- Al3 Cu7 in C2/m: rMS-RPBEl (remark: doubtful: it includes the strain energy of another functional's geometry) formation energy per atom -0.22 eV atom⁻¹